Relaxed structures from a DFT study of these cases:
- Sn on Ga's site with added H near the interface of amorphous Al2O3 on β-Ga2O3(-201)
- Sn on Ga's site near the interface of amorphous Al2O3 on β-Ga2O3(-201)

They can include metastable forms and reference structures, such as a clean host or a free molecule. Learned potentials proposed many of the starting structures, and made any amorphous part.

A periodic cell (Al48Ga59O162Sn, net moment 1 μB), relaxed in r2SCAN:
270
Lattice="10.5862 0 0 0.3246 10.5813 0 0 0 25.3893" pbc="T T T"
Al 0.462 9.932 0.023
Ga 5.971 8.679 0.123
Ga 3.682 6.654 0.212
Ga 9.879 2.251 0.341
Ga 7.828 0.143 0.411
Ga 1.692 4.231 0.444
O 3.382 4.853 0.809
O 5.45 6.939 0.775
O 7.608 9.074 1.027
O 0.984 2.666 1.077
O 6.206 4.018 1.15
O 0.403 5.514 1.06
O 8.391 6.132 1.148
O 4.766 9.951 1.09
O 9.59 0.468 1.17
O 3.882 1.908 1.228
O 6.654 1.433 1.25
O 2.61 7.693 1.268
O 10.491 8.492 1.295
O 1.849 10.428 1.301
O 8.808 3.385 1.389
Ga 6.458 5.88 2.012
Ga 4.343 3.759 2.077
Ga 2.08 1.597 2.222
Ga 1.042 7.184 2.231
Ga 8.694 8.021 2.176
Ga 3.214 9.273 2.155
Ga 5.069 0.789 2.41
Ga 7.271 2.895 2.472
Ga 9.383 4.945 2.465
Ga 10.844 10.11 2.62
O 2.765 3.209 3.148
O 4.942 5.305 3.118
O 7.124 7.355 3.143
O 9.898 6.714 3.244
O 3.318 0.379 3.285
O 5.507 2.52 3.321
O 7.669 4.634 3.344
O 2.074 6.031 3.415
O 4.288 8.186 3.405
O 1.494 8.829 3.391
O 9.263 9.442 3.446
O 0.632 1.073 3.479
O 6.456 10.251 3.497
O 8.328 1.763 3.585
O 10.524 3.927 3.554
Ga 3.787 6.493 3.947
Ga 5.989 8.529 4.005
Ga 7.795 0.098 4.141
Ga 10.012 2.263 4.135
Ga 1.663 4.356 4.058
Ga 3.193 0.522 5.141
Ga 9.755 6.887 5.115
Ga 5.38 2.645 5.178
Ga 7.563 4.769 5.192
Ga 1.382 8.957 5.228
O 4.892 0.96 5.711
O 7.073 3.086 5.745
O 9.265 5.213 5.719
O 0.847 7.286 5.738
O 3.062 9.437 5.75
O 2.062 1.722 5.943
O 4.226 3.841 5.922
O 1.494 4.493 5.924
O 6.411 5.963 5.929
O 3.665 6.609 5.858
O 8.604 8.059 5.929
O 5.858 8.71 5.889
O 7.684 0.263 5.983
O 9.869 2.395 5.983
O 10.796 10.167 5.974
Ga 4.859 5.377 6.917
Ga 1.901 6.234 6.941
Ga 7.057 7.488 6.938
Ga 4.101 8.352 6.927
Ga 0.502 1.146 6.96
Ga 8.106 2.03 6.998
Ga 2.684 3.249 6.95
Ga 10.291 4.15 6.971
Ga 9.225 9.594 6.961
Ga 6.251 10.483 6.96
O 9.317 0.78 7.988
O 6.552 1.44 8.004
O 0.922 2.908 7.977
O 8.737 3.569 8.011
O 3.115 5.017 7.964
O 0.355 5.66 8.005
O 5.284 7.119 7.959
O 2.532 7.777 7.968
O 7.454 9.229 7.975
O 4.718 9.887 7.984
O 1.539 0.094 8.21
O 3.722 2.199 8.211
O 5.883 4.333 8.224
O 8.079 6.43 8.22
O 10.246 8.531 8.213
Ga 1.362 8.986 8.7
Ga 3.245 0.51 8.758
Ga 5.411 2.644 8.782
Ga 7.581 4.758 8.796
Ga 9.778 6.848 8.786
Ga 9.182 0.925 9.834
Ga 0.779 3.053 9.824
Ga 3.002 5.106 9.813
Ga 5.213 7.237 9.809
Ga 7.338 9.376 9.826
O 0.289 1.376 10.403
O 2.48 3.456 10.413
O 6.873 7.697 10.434
O 9.021 9.827 10.411
O 4.644 5.616 10.473
O 5.873 0.013 10.607
O 3.113 0.634 10.636
O 8.03 2.12 10.626
O 10.191 4.225 10.623
O 1.79 6.266 10.629
O 4.069 8.468 10.604
O 1.225 9.128 10.592
O 5.29 2.781 10.658
O 7.465 4.9 10.676
O 9.677 7.001 10.672
Ga 1.331 0.341 11.621
Ga 6.492 1.542 11.646
Ga 4.688 10.035 11.637
Ga 3.533 2.411 11.656
Ga 8.649 3.644 11.655
Ga 5.702 4.528 11.707
Ga 0.206 5.71 11.68
Ga 7.89 6.633 11.708
Sn 2.447 7.865 11.675
Ga 10.026 8.766 11.655
O 10.706 10.29 12.626
O 4.733 1.168 12.721
O 1.987 1.821 12.657
O 6.93 3.297 12.744
O 4.14 3.936 12.682
O 6.342 6.057 12.721
O 8.523 8.175 12.687
O 2.878 9.642 12.7
O 7.519 0.454 12.845
O 9.708 2.585 12.841
O 9.122 5.418 12.781
O 0.679 7.551 12.813
O 5.677 8.914 12.85
O 1.299 4.689 12.863
O 3.508 6.799 13.025
Ga 9.217 0.905 13.362
Ga 0.811 3.009 13.406
Ga 7.365 9.364 13.432
Ga 2.977 5.09 13.498
Ga 5.217 7.264 13.509
Al 4.666 1.223 14.528
Al 6.883 3.391 14.544
Al 2.791 9.761 14.482
Al 9.133 5.503 14.607
Al 0.556 7.651 14.646
O 6.293 1.77 15.007
O 4.452 10.166 14.957
O 8.541 3.884 15.082
O 0.184 5.978 15.126
O 1.286 0.273 15.158
O 9.082 0.993 15.198
O 0.736 2.942 15.236
O 5.663 4.539 15.226
O 2.164 8.252 15.177
O 2.879 5.049 15.299
O 8.007 6.684 15.328
O 5.336 7.379 15.348
O 7.26 9.5 15.272
O 3.522 2.32 15.366
O 9.98 8.768 15.417
Al 1.849 1.739 16.031
Al 6.436 6.073 15.952
Al 7.301 0.689 16.13
Al 4.066 3.897 16.127
Al 9.632 2.746 16.225
Al 5.565 9.066 16.188
Al 10.489 10.371 16.195
Al 8.455 8.303 16.447
Al 1.351 5.152 16.465
Al 2.34 8.319 16.996
O 5.642 0.142 17.073
O 0.104 1.393 17.138
O 7.966 2.27 17.07
O 10.466 4.186 17.199
O 8.721 10.213 17.247
O 1.496 6.788 17.346
O 3.948 9.062 17.269
O 6.932 5.247 17.417
O 6.75 8.089 17.355
O 2.636 4.163 17.453
O 1.038 9.475 17.459
O 2.602 1.049 17.559
O 5.09 3.514 17.681
O 9.308 7.191 17.713
Al 4.09 0.154 17.929
Al 6.974 3.404 18.111
Al 1.073 0.442 18.302
Al 8.217 5.938 18.383
Al 3.804 4.11 18.742
Al 0.324 7.415 18.701
Al 7.794 0.534 18.835
Al 10.216 4.096 18.934
O 8.464 4.247 19.005
Al 6.627 8.268 19.13
O 6.626 1.908 19.177
O 10.703 5.741 19.562
O 2.105 7.905 19.612
O 4.368 0.443 19.675
O 4.172 5.561 19.663
O 7.483 6.803 19.733
O 4.921 8.338 19.714
O 7.546 9.63 19.716
O 9.154 0.685 19.888
O 0.471 2.863 19.861
O 10.3 8.582 19.926
O 1.174 0.166 19.966
O 3.487 2.931 20.015
Al 3.606 7.175 20.12
Al 5.215 2.062 20.287
Al 1.94 3.061 20.832
Al 4.412 9.71 20.802
Al 10.532 1.268 20.913
Al 1.231 9.098 20.857
Al 9.059 9.6 20.877
O 5.816 3.718 20.966
Al 5.031 5.296 21.343
Al 0.328 5.816 21.313
Al 7.988 6.492 21.407
O 1.665 4.654 21.674
O 9.242 5.234 21.838
O 4.089 6.858 21.802
O 2.915 9.417 21.77
O 8.647 8.029 21.931
O 10.601 10.233 21.923
O 5.399 1.471 21.979
O 1.572 1.814 21.962
O 0.91 7.324 21.995
O 6.407 6.234 22.081
O 5.55 9.311 22.082
O 9.498 2.205 22.232
O 8.146 10.553 22.311
Al 6.164 0.065 22.746
Al 5.611 3.132 22.766
O 4.291 4.402 22.764
Al 5.484 7.639 22.831
Al 8.893 3.729 22.896
Al 9.259 0.644 23.218
Al 2.652 4.752 23.176
O 7.197 3.701 23.488
Al 3.104 9.405 23.561
Al 1.741 1.712 23.686
Al 0.982 7.367 23.732
Al 8.627 8.281 23.683
O 6.918 7.956 23.992
O 3.061 0.525 24.099
O 2.066 3.399 24.153
O 2.195 6.13 24.207
O 9.869 7.031 24.233
O 4.269 8.155 24.184
O 1.525 8.949 24.255
O 0.238 1.02 24.355
O 5.277 2.414 24.407
O 9.763 4.138 24.399
O 9.412 9.722 24.398
O 6.207 10.493 24.498
O 8.262 1.664 24.665
Al 4.496 0.966 25.143
Al 6.826 2.877 25.148
Al 9.587 5.647 25.29

A periodic cell (Al48Ga59O162Sn, charge +1), relaxed in r2SCAN:
270
Lattice="10.5862 0 0 0.3246 10.5813 0 0 0 25.3893" pbc="T T T"
Al 0.458 9.935 0.024
Ga 5.968 8.679 0.125
Ga 3.677 6.657 0.211
Ga 9.876 2.256 0.342
Ga 7.824 0.142 0.415
Ga 1.687 4.235 0.44
O 3.374 4.857 0.827
O 5.444 6.941 0.79
O 7.599 9.077 1.044
O 0.979 2.674 1.092
O 0.395 5.516 1.074
O 4.761 9.949 1.104
O 9.587 0.469 1.179
O 3.878 1.91 1.237
O 6.203 4.018 1.16
O 8.386 6.134 1.161
O 6.649 1.43 1.267
O 2.609 7.688 1.283
O 10.485 8.49 1.308
O 1.846 10.429 1.311
O 8.812 3.383 1.411
Ga 6.455 5.88 2.017
Ga 4.339 3.759 2.081
Ga 2.077 1.598 2.224
Ga 1.037 7.181 2.233
Ga 8.689 8.02 2.179
Ga 3.212 9.273 2.156
Ga 5.069 0.788 2.409
Ga 7.268 2.895 2.474
Ga 9.382 4.944 2.47
Ga 10.84 10.11 2.621
O 4.94 5.304 3.134
O 2.766 3.204 3.168
O 7.122 7.354 3.16
O 3.316 0.381 3.294
O 5.504 2.521 3.33
O 9.894 6.714 3.256
O 7.667 4.635 3.354
O 2.066 6.034 3.433
O 4.281 8.19 3.422
O 1.489 8.829 3.4
O 0.63 1.07 3.492
O 9.262 9.44 3.461
O 6.448 10.255 3.515
O 8.32 1.767 3.603
O 10.518 3.933 3.575
Ga 3.781 6.494 3.944
Ga 5.985 8.531 4.004
Ga 7.792 0.098 4.141
Ga 10.008 2.263 4.133
Ga 1.659 4.356 4.06
Ga 3.191 0.522 5.142
Ga 9.754 6.888 5.119
Ga 5.378 2.646 5.18
Ga 7.562 4.77 5.195
Ga 1.38 8.958 5.229
O 4.886 0.965 5.724
O 9.26 5.219 5.734
O 7.067 3.091 5.759
O 0.842 7.291 5.752
O 3.057 9.441 5.763
O 4.227 3.84 5.936
O 1.494 4.494 5.931
O 6.413 5.961 5.943
O 3.664 6.609 5.865
O 8.605 8.057 5.942
O 5.856 8.71 5.896
O 7.682 0.262 5.988
O 2.063 1.721 5.955
O 9.869 2.396 5.987
O 10.797 10.165 5.987
Ga 4.858 5.379 6.922
Ga 1.901 6.235 6.94
Ga 7.056 7.49 6.942
Ga 4.101 8.352 6.926
Ga 0.5 1.148 6.962
Ga 8.105 2.03 6.996
Ga 2.683 3.25 6.954
Ga 10.29 4.15 6.97
Ga 9.222 9.595 6.964
Ga 6.249 10.484 6.959
O 9.314 0.783 7.991
O 6.552 1.44 8.007
O 0.92 2.911 7.98
O 8.737 3.57 8.014
O 3.113 5.022 7.97
O 0.355 5.661 8.01
O 5.28 7.123 7.965
O 2.531 7.778 7.972
O 7.451 9.232 7.979
O 4.717 9.887 7.987
O 1.538 0.095 8.214
O 3.72 2.201 8.216
O 5.881 4.334 8.229
O 8.077 6.431 8.224
O 10.245 8.533 8.217
Ga 1.361 8.988 8.693
Ga 3.244 0.511 8.754
Ga 5.411 2.644 8.779
Ga 7.58 4.758 8.793
Ga 9.776 6.849 8.782
Ga 9.18 0.931 9.835
Ga 0.778 3.056 9.826
Ga 3.003 5.11 9.817
Ga 5.212 7.241 9.812
Ga 7.337 9.382 9.828
O 0.29 1.377 10.393
O 2.479 3.461 10.404
O 6.873 7.703 10.426
O 9.023 9.83 10.401
O 4.646 5.619 10.464
O 5.869 0.017 10.6
O 3.113 0.633 10.629
O 8.027 2.127 10.619
O 10.192 4.232 10.616
O 1.798 6.276 10.627
O 4.064 8.467 10.601
O 1.23 9.125 10.583
O 5.289 2.784 10.651
O 7.466 4.903 10.668
O 9.681 7.004 10.664
Ga 1.331 0.347 11.616
Ga 6.492 1.547 11.647
Ga 10.024 8.77 11.649
Ga 4.687 10.04 11.638
Ga 3.533 2.416 11.652
Ga 8.649 3.649 11.655
Ga 5.703 4.532 11.703
Ga 0.207 5.716 11.68
Ga 7.889 6.637 11.703
Sn 2.445 7.872 11.677
O 1.984 1.83 12.64
O 10.704 10.295 12.607
O 4.731 1.172 12.712
O 6.929 3.301 12.736
O 4.136 3.947 12.665
O 6.336 6.066 12.703
O 8.52 8.181 12.672
O 2.875 9.644 12.692
O 7.525 0.452 12.828
O 9.714 2.583 12.824
O 1.302 4.69 12.848
O 9.12 5.424 12.769
O 0.682 7.554 12.803
O 5.682 8.914 12.833
O 3.51 6.801 13.008
Ga 9.219 0.908 13.362
Ga 0.811 3.014 13.405
Ga 7.365 9.368 13.433
Ga 2.976 5.096 13.496
Ga 5.217 7.269 13.506
Al 4.664 1.225 14.527
Al 6.883 3.394 14.544
Al 2.789 9.765 14.482
Al 9.13 5.509 14.604
Al 0.555 7.655 14.649
O 4.453 10.165 14.939
O 6.293 1.77 14.99
O 1.285 0.284 15.142
O 8.544 3.886 15.063
O 0.184 5.98 15.111
O 9.081 0.993 15.19
O 0.735 2.95 15.229
O 5.662 4.546 15.215
O 2.164 8.255 15.17
O 2.88 5.054 15.291
O 8.002 6.69 15.314
O 5.333 7.383 15.337
O 7.257 9.503 15.266
O 3.52 2.325 15.355
O 9.975 8.773 15.408
Al 1.846 1.743 16.029
Al 6.435 6.08 15.951
Al 7.294 0.697 16.131
Al 4.065 3.9 16.125
Al 9.629 2.754 16.224
Al 5.56 9.07 16.186
Al 10.483 10.375 16.196
Al 8.452 8.306 16.447
Al 1.348 5.155 16.464
O 7.959 2.283 17.049
Al 2.336 8.323 16.998
O 5.635 0.149 17.059
O 0.102 1.4 17.13
O 10.462 4.19 17.194
O 8.715 10.219 17.243
O 1.487 6.792 17.337
O 6.744 8.09 17.348
O 3.946 9.067 17.26
O 2.636 4.165 17.444
O 6.934 5.248 17.409
O 1.036 9.486 17.449
O 2.6 1.053 17.553
O 5.088 3.519 17.673
O 9.304 7.192 17.707
Al 4.088 0.159 17.929
Al 6.972 3.405 18.107
Al 1.07 0.45 18.3
Al 8.217 5.935 18.382
Al 3.801 4.11 18.739
Al 0.319 7.411 18.703
Al 7.787 0.526 18.844
Al 10.213 4.093 18.932
O 8.461 4.243 19
Al 6.62 8.261 19.129
O 6.622 1.905 19.168
O 10.697 5.739 19.561
O 2.1 7.904 19.605
O 4.367 0.44 19.674
O 4.167 5.56 19.664
O 7.48 6.798 19.731
O 4.915 8.336 19.715
O 7.54 9.623 19.718
O 9.147 0.681 19.894
O 0.468 2.859 19.857
O 10.296 8.579 19.925
O 1.169 0.166 19.963
O 3.484 2.929 20.009
Al 3.6 7.173 20.122
Al 5.213 2.06 20.287
Al 1.938 3.057 20.83
Al 4.409 9.708 20.803
Al 10.528 1.266 20.914
Al 1.228 9.098 20.854
Al 9.055 9.594 20.88
O 5.812 3.715 20.966
Al 5.026 5.294 21.343
Al 0.323 5.812 21.313
Al 7.984 6.487 21.407
O 1.661 4.649 21.674
O 9.239 5.231 21.843
O 4.082 6.855 21.805
O 2.91 9.414 21.77
O 8.643 8.025 21.932
O 10.598 10.23 21.927
O 5.397 1.469 21.982
O 1.567 1.812 21.962
O 0.908 7.319 21.997
O 6.403 6.232 22.083
O 5.54 9.31 22.09
O 9.493 2.203 22.239
O 8.141 10.544 22.32
Al 6.158 0.062 22.752
Al 5.607 3.131 22.766
O 4.287 4.4 22.767
Al 5.479 7.635 22.832
Al 8.89 3.728 22.901
Al 9.255 0.641 23.219
Al 2.647 4.75 23.174
O 7.192 3.701 23.493
Al 3.1 9.402 23.561
Al 1.736 1.711 23.685
Al 0.977 7.365 23.732
Al 8.622 8.283 23.682
O 6.914 7.955 23.999
O 3.054 0.522 24.104
O 2.061 3.398 24.156
O 2.188 6.123 24.218
O 9.865 7.033 24.239
O 4.263 8.149 24.194
O 1.521 8.946 24.264
O 0.233 1.022 24.363
O 5.269 2.415 24.412
O 9.755 4.135 24.415
O 9.406 9.722 24.408
O 6.2 10.493 24.508
O 8.255 1.668 24.679
Al 4.487 0.969 25.143
Al 6.819 2.88 25.145
Al 9.58 5.651 25.295

A periodic cell (Al48Ga59O162Sn, charge +1), relaxed in HSE06:
270
Lattice="10.5862 0 0 0.3246 10.5813 0 0 0 25.3893" pbc="T T T"
Al 0.461 9.939 0.019
Ga 5.97 8.687 0.112
Ga 3.673 6.662 0.207
Ga 9.874 2.258 0.343
Ga 7.831 0.148 0.415
Ga 1.684 4.239 0.43
O 3.369 4.86 0.815
O 5.443 6.947 0.772
O 7.602 9.083 1.028
O 0.982 2.675 1.077
O 0.395 5.519 1.066
O 4.762 9.954 1.101
O 9.591 0.471 1.171
O 3.881 1.911 1.233
O 6.204 4.018 1.154
O 8.39 6.136 1.161
O 6.65 1.434 1.259
O 2.612 7.69 1.287
O 10.485 8.495 1.31
O 1.845 10.429 1.313
O 8.816 3.385 1.415
Ga 6.449 5.89 2.003
Ga 4.336 3.765 2.071
Ga 3.214 9.279 2.148
Ga 2.073 1.604 2.22
Ga 1.036 7.189 2.232
Ga 8.688 8.029 2.174
Ga 5.067 0.795 2.402
Ga 7.266 2.902 2.467
Ga 9.377 4.949 2.466
Ga 10.84 10.112 2.615
O 4.933 5.315 3.113
O 7.114 7.365 3.141
O 2.76 3.215 3.153
O 3.313 0.388 3.291
O 5.503 2.526 3.327
O 9.892 6.718 3.256
O 7.666 4.638 3.354
O 2.066 6.038 3.432
O 4.28 8.194 3.42
O 1.481 8.835 3.401
O 9.254 9.454 3.446
O 0.62 1.079 3.478
O 6.447 10.261 3.51
O 8.316 1.774 3.602
O 10.516 3.937 3.571
Ga 3.78 6.499 3.938
Ga 5.983 8.539 3.997
Ga 7.788 0.106 4.138
Ga 10.003 2.269 4.129
Ga 1.656 4.361 4.053
Ga 3.197 0.516 5.141
Ga 9.761 6.881 5.12
Ga 5.384 2.641 5.178
Ga 7.568 4.764 5.195
Ga 1.385 8.953 5.23
O 4.891 0.96 5.718
O 9.265 5.213 5.729
O 0.849 7.286 5.747
O 7.071 3.087 5.755
O 3.062 9.436 5.756
O 4.239 3.829 5.949
O 1.503 4.488 5.927
O 3.673 6.602 5.861
O 5.864 8.702 5.891
O 7.687 0.256 5.986
O 2.072 1.709 5.965
O 9.875 2.39 5.986
O 6.423 5.95 5.957
O 8.616 8.048 5.951
O 10.806 10.155 5.998
Ga 4.862 5.375 6.924
Ga 1.905 6.23 6.939
Ga 7.061 7.486 6.942
Ga 4.105 8.348 6.924
Ga 0.504 1.143 6.961
Ga 8.108 2.028 6.997
Ga 2.687 3.245 6.953
Ga 10.293 4.146 6.971
Ga 9.226 9.591 6.963
Ga 6.253 10.481 6.959
O 9.314 0.782 7.993
O 6.549 1.443 7.998
O 0.921 2.91 7.981
O 8.734 3.573 8.005
O 3.112 5.022 7.974
O 0.353 5.663 8
O 5.28 7.123 7.968
O 2.529 7.78 7.96
O 7.452 9.23 7.98
O 4.715 9.889 7.977
O 1.541 0.089 8.218
O 3.723 2.197 8.221
O 5.885 4.33 8.235
O 8.082 6.428 8.23
O 10.25 8.53 8.221
Ga 1.364 8.985 8.697
Ga 3.245 0.509 8.754
Ga 5.412 2.642 8.781
Ga 7.582 4.757 8.793
Ga 9.779 6.848 8.782
Ga 9.187 0.919 9.838
Ga 0.786 3.044 9.828
Ga 3.009 5.101 9.822
Ga 5.216 7.23 9.817
Ga 7.344 9.37 9.831
O 0.296 1.368 10.391
O 2.485 3.454 10.404
O 6.876 7.693 10.425
O 9.028 9.82 10.4
O 4.654 5.607 10.461
O 5.879 0 10.613
O 3.121 0.618 10.631
O 8.037 2.11 10.63
O 10.203 4.216 10.626
O 1.813 6.266 10.649
O 4.069 8.446 10.623
O 1.242 9.11 10.587
O 5.297 2.77 10.655
O 7.475 4.892 10.671
O 9.693 6.993 10.666
Ga 1.336 0.338 11.617
Ga 4.693 10.029 11.643
Ga 6.497 1.535 11.651
Ga 3.539 2.407 11.656
Ga 8.654 3.637 11.656
Ga 5.708 4.522 11.708
Ga 0.211 5.703 11.682
Ga 7.893 6.628 11.707
Sn 2.447 7.865 11.691
Ga 10.029 8.761 11.652
O 1.983 1.826 12.632
O 10.703 10.293 12.598
O 4.733 1.165 12.718
O 6.933 3.296 12.74
O 4.135 3.944 12.659
O 6.336 6.062 12.697
O 8.518 8.179 12.664
O 2.876 9.634 12.698
O 7.528 0.444 12.836
O 9.716 2.574 12.829
O 9.127 5.421 12.772
O 0.689 7.557 12.811
O 5.685 8.907 12.844
O 1.304 4.681 12.857
O 3.512 6.794 13.015
Ga 9.221 0.901 13.365
Ga 0.812 3.004 13.405
Ga 7.368 9.362 13.437
Ga 2.978 5.087 13.498
Ga 5.22 7.262 13.509
Al 4.67 1.218 14.535
Al 6.891 3.387 14.55
Al 2.795 9.756 14.488
Al 9.141 5.504 14.607
Al 0.559 7.654 14.658
O 4.456 10.16 14.943
O 6.298 1.764 14.994
O 1.29 0.271 15.145
O 8.553 3.883 15.065
O 0.191 5.979 15.116
O 9.086 0.984 15.192
O 0.738 2.926 15.226
O 5.672 4.538 15.221
O 2.166 8.252 15.178
O 2.882 5.036 15.291
O 8.014 6.682 15.319
O 5.351 7.376 15.338
O 7.265 9.497 15.27
O 3.527 2.316 15.366
O 9.979 8.769 15.418
Al 6.448 6.071 15.949
Al 1.848 1.728 16.028
Al 7.301 0.693 16.134
Al 4.068 3.893 16.136
Al 9.64 2.747 16.223
Al 5.571 9.064 16.19
Al 10.486 10.371 16.2
Al 1.364 5.157 16.473
Al 8.455 8.305 16.454
O 7.965 2.284 17.043
Al 2.337 8.325 17.004
O 5.636 0.141 17.058
O 0.107 1.391 17.129
O 10.484 4.181 17.192
O 8.716 10.222 17.248
O 1.489 6.795 17.341
O 3.95 9.062 17.259
O 6.938 5.25 17.411
O 6.753 8.09 17.353
O 2.658 4.183 17.451
O 1.038 9.484 17.452
O 2.601 1.043 17.552
O 5.096 3.524 17.681
O 9.306 7.194 17.713
Al 4.09 0.15 17.924
Al 6.98 3.405 18.1
Al 1.073 0.446 18.299
Al 8.216 5.94 18.382
Al 3.816 4.119 18.75
Al 0.322 7.41 18.706
Al 7.789 0.524 18.847
Al 10.218 4.098 18.927
O 8.468 4.247 18.985
Al 6.628 8.263 19.131
O 6.629 1.909 19.164
O 10.694 5.741 19.562
O 2.109 7.909 19.603
O 4.37 0.443 19.667
O 4.171 5.567 19.674
O 7.482 6.799 19.733
O 4.921 8.341 19.713
O 7.548 9.622 19.719
O 9.144 0.679 19.9
O 0.464 2.864 19.858
O 10.306 8.582 19.924
O 1.165 0.172 19.962
O 3.484 2.933 20.01
Al 3.606 7.18 20.128
Al 5.218 2.064 20.283
Al 1.934 3.06 20.826
Al 1.233 9.104 20.845
Al 4.413 9.713 20.797
Al 10.525 1.268 20.916
Al 9.064 9.595 20.879
O 5.807 3.717 20.967
Al 5.027 5.298 21.347
Al 0.319 5.811 21.312
Al 7.985 6.488 21.408
O 1.659 4.652 21.668
O 9.236 5.228 21.841
O 4.091 6.862 21.806
O 2.914 9.417 21.76
O 8.651 8.022 21.924
O 10.6 10.232 21.923
O 5.411 1.471 21.973
O 1.561 1.819 21.958
O 0.91 7.313 21.995
O 6.404 6.237 22.081
O 5.539 9.319 22.085
O 9.49 2.202 22.242
O 8.146 10.531 22.33
Al 6.161 0.063 22.75
Al 5.604 3.131 22.76
O 4.285 4.403 22.764
Al 5.482 7.645 22.825
Al 8.885 3.726 22.905
Al 9.26 0.641 23.218
Al 2.645 4.755 23.166
O 7.188 3.692 23.49
Al 3.103 9.406 23.552
Al 1.731 1.717 23.679
Al 0.977 7.369 23.727
Al 8.625 8.298 23.669
O 6.917 7.971 23.985
O 3.049 0.528 24.097
O 2.052 3.406 24.146
O 2.192 6.129 24.21
O 9.864 7.042 24.235
O 4.265 8.157 24.185
O 1.526 8.948 24.259
O 0.234 1.025 24.36
O 5.267 2.414 24.404
O 9.742 4.145 24.414
O 9.414 9.726 24.406
O 6.191 10.497 24.502
O 8.257 1.67 24.68
Al 4.484 0.97 25.137
Al 6.814 2.872 25.141
Al 9.581 5.661 25.292
